First-principles data

When Ba2LaTaO6 (space group C2/m, monoclinic) is calculated with PBEsol, the formation energy is -3.17 eV/atom.

When a vanadium atom occupying a Ta lattice site in ordered Ta0.5Nb0.5N (space group P-6m2, hexagonal) (1 of 9 replaced) is calculated with PBE (remark: doubtful: it includes the strain energy of another functional's geometry), the substitution energy is 0.05 eV.